Relaxed structures from a DFT study of these cases:
- C on O's site with added H near the interface of amorphous Al2O3 on bixbyite In2O3(001)
- C on O's site near the interface of amorphous Al2O3 on bixbyite In2O3(001)

They can include metastable forms and reference structures, such as a clean host or a free molecule. Learned potentials proposed many of the starting structures, and made any amorphous part.

A periodic cell (Al44CIn48O137, charge +4), relaxed in r2SCAN:
230
Lattice="10.1571 0 0 0 10.1571 0 0 0 26.5713" pbc="T T T"
O 6.609 4.043 0.083
O 1.984 4.556 0.206
O 3.878 9.405 0.307
In 2.655 7.724 0.904
In 0.102 4.948 1.004
In 0.21 9.796 1.049
In 7.893 2.676 1.116
In 7.591 7.717 1.114
In 5.272 0.531 1.224
In 2.719 2.804 1.151
In 5.299 5.389 1.154
O 9.314 1.215 2.083
O 1.183 6.414 2.12
O 6.305 9.074 2.11
O 4.204 4.01 2.208
O 3.984 6.764 2.286
O 9.059 8.634 2.442
O 1.714 9.13 2.39
O 3.65 1.323 2.503
O 8.767 4.13 2.457
O 6.747 6.303 2.476
O 6.497 1.719 2.603
O 1.393 3.603 2.634
In 7.818 0.105 3.277
In 2.643 5.229 3.26
In 9.979 2.675 3.622
In 0.47 7.747 3.6
In 5.486 7.734 3.596
In 4.903 2.658 3.706
In 2.641 0.153 3.922
In 7.775 5.219 3.982
O 3.994 8.722 4.733
O 8.724 1.263 4.841
O 1.331 1.705 4.815
O 6.415 3.682 4.788
O 9.09 6.808 4.768
O 6.774 9.196 4.827
O 3.634 4.141 4.891
O 1.722 6.347 4.871
O 9.185 4.032 5.229
O 6.302 6.444 5.199
O 1.236 9.115 5.179
O 4.067 1.335 5.251
In 0.137 0.501 6.149
In 7.75 2.702 6.136
In 0.129 5.598 6.144
In 7.737 7.779 6.126
In 5.204 9.964 6.125
In 2.664 2.705 6.162
In 5.2 4.907 6.153
In 2.648 7.802 6.15
O 6.29 1.375 7.141
O 9.181 9.127 7.139
O 1.239 4.075 7.156
O 4.086 6.447 7.156
O 6.761 4.136 7.526
O 8.722 6.381 7.531
O 1.677 1.312 7.608
O 9.078 1.748 7.594
O 6.394 8.755 7.582
O 3.616 9.213 7.566
O 3.969 3.653 7.679
O 1.337 6.881 7.66
In 7.731 0.181 8.25
In 2.658 5.276 8.303
In 5.557 2.736 8.685
In 0.42 2.766 8.658
In 4.865 7.782 8.655
In 9.919 7.804 8.694
In 7.731 5.267 9.014
In 2.649 0.194 9.083
O 6.387 6.842 9.833
O 6.85 1.338 9.856
O 9.072 3.704 9.858
O 1.62 4.276 9.904
O 3.642 6.327 9.932
O 8.629 9.233 9.852
O 4.012 1.749 10.037
O 1.268 8.822 10.051
O 6.302 4.087 10.296
O 9.166 6.481 10.31
O 4.041 9.145 10.333
O 1.238 1.446 10.387
In 5.385 0.453 11.065
In 2.626 2.935 11.121
In 10.052 10.144 11.105
In 2.671 7.705 11.166
In 7.72 7.781 11.236
In 7.714 2.787 11.255
In 0.07 4.951 11.264
In 5.232 5.631 11.252
O 4.074 4.044 12.246
O 6.311 9.131 12.201
O 9.08 1.439 12.344
O 1.206 6.576 12.387
O 9.169 8.804 12.539
O 6.229 1.806 12.57
O 8.706 4.174 12.63
O 6.741 6.391 12.637
O 1.351 3.767 12.692
O 3.961 6.9 12.701
C 2.501 10.034 12.871
O 2.954 0.893 13.087
In 7.678 0.135 13.381
In 2.636 5.384 13.486
In 5.014 3.004 13.84
In 9.977 2.839 13.89
In 0.218 7.694 13.899
In 5.503 7.716 13.959
In 7.821 5.341 14.17
O 0.578 9.531 14.794
O 3.693 4.327 14.889
O 8.773 7.019 14.944
O 6.905 9.041 14.87
O 8.476 1.219 15.118
O 6.686 3.645 15.07
O 4.194 9.001 15.097
O 5.554 1.437 15.177
O 0.859 1.796 15.321
O 9.31 4.261 15.309
O 6.032 6.131 15.339
O 1.876 6.981 15.253
Al 7.093 2.049 15.77
In 2.297 9.207 15.793
Al 9.89 0.475 16.026
Al 7.929 8.179 15.967
Al 4.748 0.214 16.079
Al 6.13 4.751 16.391
O 3.135 0.904 16.503
O 1.542 4.072 16.523
Al 3.228 4.587 16.552
Al 1.771 2.118 16.832
Al 9.982 4.665 16.863
O 9.146 9.124 16.866
Al 1.667 6.779 17.014
O 4.761 3.883 17.192
O 7.602 4.808 17.438
O 0.022 6.383 17.395
O 7.12 7.594 17.392
O 7.241 2.078 17.498
O 5.706 9.943 17.456
O 0.522 1.051 17.617
O 3.117 5.995 17.624
O 1.542 8.437 17.738
Al 9.73 8.144 18.315
O 2.448 2.852 18.465
O 9.758 3.804 18.453
Al 7.513 6.247 18.453
Al 5.901 8.393 18.471
Al 8.012 3.257 18.619
Al 6.508 0.843 18.686
Al 4.2 3.142 18.72
O 4.183 8.163 18.813
O 5.93 6.444 19.183
Al 2.593 8.72 19.223
Al 0.704 0.687 19.357
O 4.971 1.69 19.365
Al 3.872 6.38 19.357
Al 1.115 3.552 19.536
O 8.761 6.991 19.468
O 6.832 9.441 19.57
O 9.747 9.457 19.605
O 2.4 0.216 19.711
O 6.809 3.907 19.7
O 4.213 4.546 19.751
O 7.741 1.565 19.872
O 2.152 7.201 19.973
O 0.327 2.143 20.284
O 1.839 4.709 20.63
Al 5.908 5.275 20.648
Al 8.225 9.823 20.684
Al 3.986 0.944 20.809
Al 6.532 2.574 20.963
O 4.415 6.409 21.158
Al 8.523 6.824 21.288
Al 1.56 6.314 21.413
O 3.118 2.379 21.497
Al 3.647 4.149 21.536
O 5.631 1.184 21.721
Al 9.396 2.286 21.742
O 7.281 5.702 21.666
O 3.744 9.48 21.739
O 5.458 3.912 21.813
O 7.851 8.4 21.802
O 10.022 6.154 21.939
O 9.146 0.534 22.006
O 7.845 2.991 22.065
Al 4.029 7.73 22.249
O 0.279 3.409 22.617
O 2.363 7.309 22.682
O 1.46 0.928 22.918
Al 1.945 2.783 22.977
Al 6.942 4.195 23.125
O 2.859 4.424 23.086
Al 2.912 10.134 23.17
Al 10.147 0.022 23.406
Al 9.97 4.987 23.389
Al 6.941 8.294 23.387
Al 5.73 1.156 23.494
O 5.229 7.755 23.529
O 0.112 8.514 23.904
O 6.901 10.011 23.996
O 4.08 0.918 24.071
O 6.189 2.709 24.146
O 8.44 4.666 24.131
O 6.122 5.383 24.137
O 7.969 7.337 24.41
O 0.911 5.839 24.482
Al 1.752 7.618 24.463
O 2.523 9.267 24.587
O 1.742 2.99 24.73
O 9.485 1.021 24.759
Al 4.876 6.356 24.906
Al 2.458 4.797 25.052
Al 7.496 5.751 25.275
O 3.159 6.742 25.289
Al 7.925 0.339 25.391
Al 9.457 7.746 25.383
Al 0.471 2.17 25.609
Al 5.362 3.21 25.629
O 4.249 4.592 25.583
Al 3.217 0.41 25.728
O 6.067 6.748 26.27
O 0.901 8.023 26.271
O 8.622 9.126 26.294
O 4.244 1.946 26.407
O 1.586 1.063 26.54
O 6.926 1.186 26.497
O 8.816 6.316 26.517
O 9.607 3.181 26.554

A periodic cell (Al44CIn48O137, charge +4), relaxed in r2SCAN:
230
Lattice="10.1571 0 0 0 10.1571 0 0 0 26.5713" pbc="T T T"
O 6.572 4.079 0.04
O 2.032 4.524 0.31
O 3.923 9.469 0.302
In 2.723 7.773 0.929
In 0.255 9.832 1.039
In 7.921 2.703 1.075
In 0.123 4.959 1.071
In 7.639 7.746 1.125
In 5.335 0.563 1.204
In 2.747 2.761 1.222
In 5.379 5.423 1.231
O 9.343 1.233 2.047
O 1.236 6.43 2.121
O 6.337 9.084 2.108
O 4.254 4.013 2.203
O 4.035 6.776 2.316
O 9.107 8.65 2.448
O 1.753 9.151 2.38
O 3.703 1.306 2.51
O 8.775 4.119 2.454
O 6.823 6.324 2.502
O 6.546 1.733 2.581
O 1.41 3.607 2.67
In 7.848 0.1 3.272
In 2.688 5.223 3.27
In 10.003 2.643 3.629
In 0.499 7.735 3.609
In 5.545 7.734 3.628
In 4.946 2.638 3.714
In 2.697 0.115 3.94
In 7.81 5.191 4.015
O 4.027 8.677 4.747
O 8.764 1.222 4.824
O 1.364 1.648 4.78
O 6.456 3.646 4.792
O 9.129 6.772 4.78
O 6.821 9.157 4.834
O 3.669 4.096 4.876
O 1.747 6.302 4.869
O 4.123 1.288 5.243
O 9.215 3.986 5.231
O 6.333 6.4 5.217
O 1.279 9.056 5.175
In 0.17 0.433 6.138
In 2.692 2.645 6.146
In 7.779 2.641 6.143
In 5.238 9.905 6.149
In 5.226 4.852 6.169
In 0.167 5.542 6.16
In 2.683 7.724 6.163
In 7.774 7.726 6.154
O 6.342 1.294 7.138
O 1.262 3.999 7.162
O 4.101 6.368 7.173
O 9.231 9.05 7.163
O 1.726 1.214 7.52
O 6.784 4.053 7.525
O 8.746 6.301 7.547
O 9.098 1.663 7.564
O 4.003 3.59 7.642
O 6.429 8.685 7.604
O 3.653 9.12 7.554
O 1.367 6.78 7.664
In 7.784 0.096 8.282
In 2.681 5.162 8.342
In 0.447 2.654 8.628
In 5.561 2.629 8.661
In 4.891 7.689 8.671
In 9.956 7.7 8.723
In 2.639 0.069 9.04
In 7.748 5.167 9.023
O 9.074 3.589 9.833
O 6.395 6.713 9.821
O 6.859 1.212 9.865
O 4.036 1.609 9.892
O 3.659 6.212 9.948
O 8.685 9.129 9.9
O 1.69 4.08 9.951
O 1.309 8.648 10.058
O 1.13 1.295 10.181
O 6.298 3.957 10.284
O 9.198 6.364 10.345
O 4.059 9.013 10.327
In 5.343 0.364 11.06
In 2.604 2.609 11.165
In 7.707 2.652 11.232
In 0.099 4.77 11.232
In 2.711 7.585 11.211
In 7.723 7.69 11.195
In 0.011 10.002 11.174
In 5.205 5.461 11.254
O 6.322 9.028 12.175
O 4.061 3.875 12.285
O 9.086 1.296 12.363
O 1.244 6.322 12.401
C 2.657 0.837 12.634
O 6.238 1.684 12.587
O 8.698 4.029 12.596
O 6.743 6.294 12.558
O 9.204 8.71 12.628
O 1.276 3.536 12.723
O 1.878 9.955 12.727
O 3.923 6.716 12.759
In 7.621 0.08 13.385
In 2.645 5.056 13.482
O 3.379 1.038 13.663
In 0.133 7.41 13.768
In 9.932 2.634 13.872
In 4.842 2.705 13.921
In 5.535 7.665 13.864
In 7.726 5.162 14.049
O 7.062 8.886 14.824
O 6.526 3.621 15.03
O 3.431 3.938 15.028
O 8.825 6.7 14.988
In 2.414 9.605 14.962
O 8.524 1.214 15.147
O 4.319 8.829 15.097
O 6.091 6.163 15.239
O 1.507 7.801 15.241
O 0.974 1.18 15.327
O 5.672 1.244 15.263
O 9.145 3.887 15.341
Al 7.116 2.097 15.731
O 1.317 5.188 15.984
Al 8.025 8.011 15.956
Al 4.896 10.115 16.151
Al 9.717 0.544 16.313
Al 6.112 4.851 16.324
O 3.266 0.607 16.579
Al 9.763 4.916 16.63
Al 2.95 4.504 16.685
Al 1.502 6.875 16.834
O 9.244 9.09 16.754
Al 1.934 1.655 16.883
O 4.788 4.1 17.172
O 7.605 4.875 17.372
O 9.888 6.573 17.376
O 7.206 7.623 17.426
O 7.235 2.066 17.462
O 5.786 9.822 17.586
O 0.479 1.091 17.743
O 2.195 3.186 17.744
O 2.901 6.03 17.651
O 1.452 8.367 17.939
O 9.695 3.905 18.228
Al 7.79 6.324 18.442
Al 9.861 8.165 18.396
Al 8.031 3.264 18.524
Al 5.946 8.262 18.638
Al 6.576 0.799 18.716
Al 5.036 3.434 18.745
O 4.201 8.009 18.9
Al 1.049 3.7 19.175
Al 2.641 8.717 19.229
O 5.046 1.747 19.33
Al 3.322 6.205 19.431
O 6.304 6.552 19.359
Al 0.736 0.715 19.471
O 6.632 3.868 19.516
O 8.942 7.043 19.604
O 9.747 9.529 19.638
O 2.473 0.292 19.659
O 4.13 4.527 19.705
O 6.887 9.47 19.694
O 7.828 1.724 19.796
O 1.729 5.018 20.057
O 0.427 2.308 20.176
O 2.174 7.396 20.297
Al 5.945 5.495 20.724
Al 4.023 0.978 20.755
Al 8.307 9.701 20.761
Al 6.565 2.587 20.941
O 4.39 6.369 21.163
Al 3.785 4.11 21.447
Al 8.652 6.783 21.367
O 3.188 2.404 21.522
Al 9.391 2.337 21.594
Al 1.68 6.168 21.604
O 5.674 1.219 21.696
O 7.391 5.649 21.714
O 3.778 9.543 21.733
O 5.525 3.971 21.761
O 7.944 8.347 21.891
O 9.208 0.583 21.954
O 7.865 3.044 22.001
O 10.111 6.105 22.069
Al 4.011 7.767 22.193
O 2.525 4.664 22.517
O 0.213 3.402 22.576
Al 1.889 2.865 22.827
O 2.438 7.338 22.842
O 1.502 0.989 22.888
Al 7.026 4.241 23.117
Al 2.962 0.041 23.168
Al 0.037 0.083 23.397
Al 6.964 8.291 23.426
Al 5.79 1.178 23.473
Al 10.027 4.956 23.476
O 5.24 7.768 23.49
O 0.135 8.576 23.924
O 6.959 10.032 23.98
O 4.152 0.955 24.073
O 6.234 2.747 24.102
O 6.177 5.423 24.126
O 8.482 4.66 24.191
O 7.99 7.349 24.462
Al 1.803 7.715 24.529
O 1.76 3.178 24.597
O 0.941 5.868 24.584
O 2.537 9.372 24.607
O 9.54 1.083 24.748
Al 4.88 6.371 24.878
Al 2.401 4.906 25.227
O 4.173 4.593 25.265
Al 7.513 5.757 25.312
Al 7.987 0.373 25.375
O 3.184 6.814 25.444
Al 9.489 7.777 25.397
Al 5.334 3.271 25.543
Al 0.54 2.27 25.553
Al 3.278 0.482 25.723
O 6.058 6.738 26.279
O 0.931 8.085 26.292
O 8.658 9.164 26.298
O 4.281 2.016 26.398
O 1.649 1.174 26.496
O 6.973 1.215 26.468
O 9.655 3.241 26.528
O 8.844 6.338 26.553

A periodic cell (Al44CIn48O137, charge +4), relaxed in r2SCAN:
230
Lattice="10.1571 0 0 0 10.1571 0 0 0 26.5713" pbc="T T T"
O 6.573 4.079 0.04
O 2.029 4.522 0.313
O 3.922 9.47 0.302
In 2.722 7.775 0.93
In 0.253 9.834 1.039
In 7.92 2.703 1.08
In 0.121 4.959 1.072
In 7.639 7.747 1.124
In 5.334 0.563 1.206
In 2.746 2.76 1.223
In 5.378 5.422 1.228
O 9.345 1.235 2.056
O 1.235 6.43 2.12
O 6.339 9.085 2.103
O 4.254 4.011 2.203
O 4.035 6.773 2.309
O 9.105 8.652 2.446
O 1.75 9.154 2.379
O 3.7 1.307 2.513
O 8.777 4.118 2.458
O 6.824 6.322 2.5
O 6.545 1.733 2.584
O 1.412 3.602 2.677
In 7.849 0.103 3.274
In 2.689 5.222 3.268
In 10.004 2.644 3.641
In 0.496 7.737 3.606
In 5.547 7.732 3.621
In 4.944 2.64 3.717
In 2.689 0.122 3.941
In 7.808 5.189 4.017
O 4.025 8.684 4.719
O 8.763 1.222 4.838
O 1.36 1.651 4.809
O 6.458 3.641 4.797
O 9.13 6.77 4.777
O 6.822 9.157 4.826
O 3.668 4.098 4.877
O 1.746 6.304 4.863
O 4.116 1.296 5.247
O 9.213 3.984 5.236
O 6.335 6.399 5.215
O 1.267 9.063 5.171
In 2.684 7.734 6.143
In 5.239 9.909 6.134
In 0.162 0.431 6.158
In 7.782 2.639 6.157
In 2.693 2.65 6.16
In 5.231 4.848 6.169
In 0.17 5.54 6.157
In 7.78 7.728 6.151
O 6.339 1.296 7.145
O 1.26 3.995 7.164
O 4.103 6.372 7.157
O 9.221 9.055 7.175
O 6.786 4.048 7.532
O 8.754 6.297 7.546
O 3.65 9.138 7.494
O 1.705 1.219 7.575
O 9.094 1.659 7.603
O 4.007 3.599 7.643
O 1.37 6.79 7.648
O 6.436 8.683 7.583
In 7.752 0.096 8.308
In 2.683 5.184 8.327
In 4.906 7.683 8.639
In 5.561 2.624 8.675
In 0.457 2.653 8.655
In 9.965 7.702 8.715
In 2.68 0.057 9.034
In 7.758 5.16 9.023
O 9.076 3.569 9.849
O 6.412 6.706 9.806
O 6.79 1.182 9.909
O 4.004 1.655 9.879
O 1.659 4.117 9.916
O 8.689 9.136 9.901
O 3.656 6.193 9.959
O 1.318 8.666 10.045
O 4.119 8.964 10.195
O 1.249 1.305 10.332
O 6.309 3.955 10.291
O 9.206 6.371 10.341
In 2.66 2.724 11.113
In 0.011 9.997 11.144
In 5.23 0.361 11.155
In 7.695 2.63 11.239
In 0.095 4.777 11.236
In 5.227 5.477 11.246
In 2.761 7.628 11.225
In 7.725 7.692 11.188
O 6.345 9.016 12.178
O 4.085 3.855 12.275
O 9.12 1.282 12.354
O 1.266 6.299 12.405
C 3.333 0.309 12.585
O 6.293 1.703 12.645
O 8.728 4.017 12.599
O 6.777 6.289 12.555
O 9.274 8.722 12.635
O 1.331 3.49 12.687
O 2.503 9.462 12.684
O 3.971 6.672 12.752
In 7.645 0.071 13.377
In 2.668 5.052 13.473
O 3.257 1.127 13.566
In 0.156 7.38 13.773
In 9.96 2.624 13.856
In 4.841 2.692 13.928
In 5.542 7.671 13.863
In 7.736 5.149 14.045
O 7.074 8.885 14.822
O 6.531 3.627 15.035
O 3.433 3.935 15.025
O 8.833 6.689 14.989
In 2.379 9.631 14.964
O 8.514 1.209 15.141
O 4.308 8.877 15.061
O 6.095 6.17 15.237
O 0.95 1.167 15.322
O 5.644 1.261 15.288
O 9.17 3.876 15.332
O 1.503 7.813 15.257
Al 7.109 2.095 15.724
O 1.321 5.197 15.979
Al 8.028 8.003 15.955
Al 4.875 10.122 16.158
Al 9.691 0.544 16.319
Al 6.113 4.857 16.321
O 3.246 0.62 16.573
Al 9.765 4.918 16.623
Al 2.95 4.509 16.683
Al 1.501 6.881 16.841
O 9.237 9.088 16.763
Al 1.915 1.665 16.883
O 4.788 4.106 17.171
O 7.61 4.874 17.366
O 9.887 6.572 17.38
O 7.202 7.619 17.424
O 7.247 2.055 17.456
O 5.772 9.819 17.586
O 0.465 1.097 17.742
O 2.188 3.192 17.74
O 2.9 6.032 17.654
O 1.448 8.37 17.948
O 9.695 3.907 18.226
Al 7.792 6.322 18.44
Al 9.857 8.167 18.4
Al 8.033 3.261 18.518
Al 5.944 8.258 18.636
Al 6.572 0.796 18.711
Al 5.036 3.437 18.743
O 4.198 8.008 18.903
Al 1.045 3.705 19.176
Al 2.639 8.719 19.236
O 5.043 1.748 19.325
Al 3.322 6.207 19.433
O 6.303 6.547 19.355
Al 0.731 0.718 19.471
O 6.634 3.864 19.51
O 8.939 7.045 19.605
O 9.744 9.532 19.64
O 2.469 0.296 19.657
O 4.128 4.527 19.704
O 6.885 9.467 19.689
O 7.824 1.717 19.796
O 1.728 5.021 20.059
O 0.425 2.312 20.176
O 2.175 7.397 20.303
Al 5.946 5.498 20.725
Al 4.022 0.981 20.753
Al 8.302 9.71 20.759
Al 6.567 2.586 20.938
O 4.391 6.37 21.163
Al 3.786 4.111 21.446
Al 8.652 6.788 21.369
O 3.188 2.405 21.522
Al 9.393 2.34 21.598
Al 1.68 6.169 21.607
O 5.674 1.22 21.694
O 7.391 5.653 21.714
O 3.776 9.544 21.731
O 5.527 3.972 21.757
O 7.941 8.353 21.89
O 9.207 0.587 21.955
O 7.867 3.047 21.998
O 10.11 6.108 22.07
Al 4.01 7.768 22.194
O 2.527 4.665 22.518
O 0.214 3.406 22.578
Al 1.89 2.868 22.829
O 2.439 7.339 22.844
O 1.502 0.992 22.888
Al 7.025 4.242 23.116
Al 2.962 0.043 23.167
Al 0.036 0.085 23.397
Al 6.963 8.294 23.426
Al 5.789 1.18 23.471
Al 10.026 4.959 23.477
O 5.24 7.771 23.489
O 0.135 8.578 23.924
O 6.958 10.035 23.98
O 4.152 0.957 24.071
O 6.234 2.749 24.101
O 6.175 5.424 24.124
O 8.481 4.661 24.19
O 7.99 7.351 24.46
Al 1.803 7.717 24.53
O 1.762 3.179 24.599
O 0.942 5.868 24.585
O 2.538 9.374 24.606
O 9.539 1.086 24.747
Al 4.879 6.372 24.878
Al 2.401 4.907 25.23
O 4.174 4.594 25.269
Al 7.512 5.759 25.311
Al 7.987 0.376 25.376
O 3.184 6.814 25.444
Al 9.489 7.779 25.396
Al 5.335 3.271 25.544
Al 0.54 2.271 25.554
Al 3.278 0.483 25.723
O 6.059 6.738 26.277
O 0.93 8.087 26.29
O 8.658 9.166 26.296
O 4.281 2.015 26.398
O 1.648 1.175 26.496
O 6.973 1.217 26.47
O 9.654 3.24 26.531
O 8.844 6.339 26.551

A periodic cell (Al44CIn48O137, charge +3, net moment 1 μB), relaxed in r2SCAN:
230
Lattice="10.1571 0 0 0 10.1571 0 0 0 26.5713" pbc="T T T"
O 6.536 4.058 0.098
O 1.987 4.547 0.287
O 3.896 9.477 0.343
In 2.697 7.779 0.921
In 0.093 4.989 1.04
In 0.229 9.841 1.026
In 7.905 2.711 1.088
In 7.604 7.768 1.105
In 5.31 0.586 1.222
In 2.718 2.795 1.207
In 5.347 5.44 1.22
O 9.345 1.257 2.075
O 1.207 6.444 2.132
O 6.324 9.113 2.111
O 4.215 4.046 2.207
O 4.011 6.803 2.318
O 9.081 8.675 2.437
O 1.73 9.185 2.396
O 3.676 1.35 2.533
O 8.772 4.148 2.459
O 6.795 6.353 2.493
O 6.523 1.76 2.607
O 1.415 3.616 2.697
In 7.847 0.138 3.264
In 2.663 5.261 3.27
In 9.992 2.692 3.647
In 0.493 7.794 3.594
In 5.523 7.776 3.61
In 4.926 2.694 3.712
In 2.666 0.178 3.95
In 7.807 5.251 3.996
O 4.022 8.755 4.723
O 8.753 1.282 4.834
O 6.441 3.714 4.777
O 9.116 6.849 4.76
O 6.816 9.22 4.821
O 1.353 1.724 4.889
O 3.668 4.172 4.888
O 1.745 6.386 4.865
O 9.208 4.062 5.238
O 6.335 6.472 5.204
O 1.26 9.139 5.198
O 4.096 1.363 5.268
In 7.755 2.716 6.127
In 0.152 5.654 6.136
In 2.689 7.807 6.146
In 7.769 7.805 6.143
In 5.257 9.986 6.118
In 0.143 0.508 6.178
In 2.714 2.737 6.179
In 5.236 4.932 6.162
O 6.327 1.387 7.142
O 1.288 4.135 7.105
O 4.119 6.464 7.154
O 9.2 9.151 7.169
O 6.803 4.156 7.516
O 8.758 6.397 7.528
O 3.683 9.212 7.499
O 9.08 1.767 7.569
O 6.434 8.771 7.579
O 4.014 3.681 7.659
O 1.377 6.903 7.679
O 1.659 1.364 7.774
In 7.749 0.192 8.31
In 2.7 5.285 8.326
In 0.375 2.902 8.542
In 5.598 2.75 8.689
In 4.925 7.776 8.662
In 9.951 7.824 8.719
In 2.797 0.154 9.015
In 7.762 5.286 9.031
O 6.435 6.852 9.834
O 6.845 1.343 9.879
O 4.009 1.745 9.93
O 9.111 3.706 9.862
O 1.666 4.111 9.882
O 3.66 6.322 9.931
O 8.652 9.212 9.897
O 1.319 8.98 10.015
O 6.344 4.093 10.28
O 9.214 6.477 10.308
O 4.124 9.136 10.289
In 5.373 0.497 11.157
In 2.861 3.023 11.189
In 2.705 7.737 11.157
In 7.749 2.784 11.279
In 0.133 4.943 11.288
In 5.293 5.665 11.276
In 7.749 7.768 11.298
In 10.053 10.015 11.251
O 1.794 0.964 11.754
O 6.343 9.15 12.226
O 9.144 1.413 12.339
O 4.229 4.138 12.289
O 1.241 6.587 12.313
O 6.362 1.827 12.619
O 8.757 4.158 12.633
O 6.786 6.394 12.645
C 2.581 0.715 12.723
O 3.665 1.41 12.734
O 1.417 3.775 12.682
O 3.997 6.961 12.679
O 9.194 8.737 12.667
In 7.671 0.138 13.464
In 2.711 5.409 13.495
In 10.046 2.802 13.894
In 5.007 2.875 13.92
In 0.239 7.508 13.988
In 5.491 7.734 13.997
In 7.791 5.27 14.181
In 2.382 10.036 14.742
O 3.683 4.219 14.872
O 6.912 9.001 14.925
O 8.711 6.947 14.981
O 6.697 3.574 15.139
O 1.872 6.593 15.127
O 4.125 8.969 15.117
O 8.56 1.15 15.2
O 5.664 1.286 15.232
O 0.968 1.556 15.201
O 0.617 9.16 15.163
O 9.322 4.179 15.304
O 5.959 6.056 15.26
Al 7.152 1.981 15.836
Al 7.907 8.12 16.036
Al 9.916 0.28 16.142
Al 4.758 0.104 16.159
O 3.228 1.035 16.372
Al 6.073 4.74 16.38
O 1.54 3.867 16.455
Al 3.149 4.601 16.495
Al 1.813 2.064 16.809
Al 10.1 4.678 16.783
Al 1.679 7.002 16.852
O 9.042 9.078 17.019
O 4.702 3.91 17.171
O 0.067 6.389 17.257
O 7.521 4.816 17.446
O 6.992 7.509 17.373
O 0.542 1.052 17.605
O 7.262 2.013 17.576
O 2.914 5.955 17.621
O 5.605 9.845 17.6
O 1.469 8.418 17.917
O 9.746 3.83 18.366
Al 9.85 8.145 18.401
O 2.455 2.783 18.463
Al 7.993 3.356 18.513
Al 7.611 6.279 18.452
Al 5.845 8.233 18.621
Al 4.198 3.105 18.672
Al 6.513 0.75 18.757
O 4.119 7.923 18.928
Al 2.588 8.679 19.302
Al 0.746 0.687 19.352
O 4.996 1.7 19.399
Al 1.096 3.567 19.412
O 6.206 6.539 19.423
Al 3.376 6.169 19.464
O 8.905 6.95 19.473
O 6.825 9.35 19.631
O 2.454 0.223 19.736
O 6.884 3.86 19.744
O 4.29 4.513 19.696
O 9.77 9.495 19.657
O 7.727 1.429 20.011
O 0.336 2.174 20.24
O 1.881 4.881 20.248
O 2.082 7.3 20.256
Al 5.964 5.283 20.642
Al 8.243 9.804 20.7
Al 3.96 0.956 20.813
Al 6.529 2.531 20.969
O 4.293 6.258 21.212
Al 8.589 6.771 21.294
O 3.13 2.447 21.515
Al 3.735 4.2 21.477
Al 1.67 6.158 21.646
Al 9.329 2.258 21.655
O 7.339 5.647 21.745
O 5.577 1.192 21.755
O 5.478 3.921 21.831
O 7.914 8.353 21.824
O 3.752 9.483 21.775
O 9.183 0.52 22.035
O 10.071 6.097 22.019
O 7.806 2.936 22.118
Al 4.012 7.711 22.215
O 0.196 3.389 22.562
O 2.531 4.662 22.702
O 2.41 7.35 22.846
O 1.507 0.965 22.942
Al 1.874 2.845 22.854
Al 6.972 4.215 23.117
Al 2.944 10.14 23.21
Al 0.03 0.054 23.415
Al 9.975 4.954 23.436
Al 6.965 8.28 23.371
Al 5.752 1.166 23.506
O 5.239 7.731 23.497
O 0.129 8.549 23.948
O 6.923 10.007 23.996
O 4.119 0.917 24.12
O 6.197 2.716 24.17
O 8.453 4.65 24.193
O 6.141 5.381 24.171
O 7.971 7.346 24.444
Al 1.77 7.696 24.535
O 1.727 3.142 24.63
O 0.881 5.87 24.576
O 2.506 9.345 24.663
O 9.524 1.053 24.782
Al 4.859 6.366 24.888
Al 2.366 4.881 25.171
O 4.147 4.596 25.347
Al 7.501 5.767 25.285
Al 7.954 0.358 25.374
O 3.156 6.81 25.432
Al 9.467 7.757 25.391
Al 0.502 2.252 25.569
Al 5.308 3.277 25.577
Al 3.248 0.474 25.748
O 6.041 6.754 26.283
O 0.896 8.069 26.324
O 8.634 9.147 26.293
O 4.255 2.014 26.428
O 1.62 1.169 26.528
O 6.976 1.185 26.515
O 9.631 3.236 26.547
O 8.811 6.337 26.549
